Simulation summary

1. corundum (aluminium oxide), germanium–vacancy defect pair (GeAl–VAl), q = +1, S = 3/2, approximately C3 symmetry: r²SCAN on HSE06 geometries (remark: a state with opposed spins is lower; the ground state is unsure) net unpaired spin on all aluminum atoms combined -0.04 electrons, net unpaired spin on all germanium atoms combined 0.00 electrons, net unpaired spin on all oxygen atoms combined 3.04 electrons